Calculated properties

Calculations on the (100) surface of Pb2SSe in P4/nmm (8.5 Å film) with GGA-PBEsol yield an ionization potential of 4.56 eV.

With GGA-PBE, we obtain for an Y₂OTe₂(112̄0) slab in P6̄m2 (8.0 Å film) an ionization potential of 4.27 eV.

Calculations on an AgLiCl₂(101̄0) slab in R3̄m (4.3 Å film) with GGA-PBE yield an ionization potential of 5.24 eV.

Calculations on the (001) surface of CsSrBr3 in Pnma (8.1 Å film) with GGA-PBEsol yield an ionization potential of 6.38 eV.

With rev-vdW-DF2, we obtain for an ultrathin sheet of Sb₂SeTe₂ in Cm (2 layers) (remark: doubtful) an ionization potential of 5.26 eV.

With RPBE+D3, we obtain for an ultrathin sheet of SbBr₃ in C2/m (1 layer) an ionization potential of 6.32 eV.

Calculations on a Cd₃SeS₂(110) slab in Cmc2₁ (12.6 Å film) with HSE06@PBE yield an ionization potential of 6.58 eV.

Calculations on a t-HfO₂(100) slab (3.6 Å film) with GGA-PBEsol yield an ionization potential of 6.10 eV.